Calculated properties

compound; symmetry; theory; formation energy per atom [eV/atom]
Rh3 Ti5; Im-3m; DFT-LDA; -0.64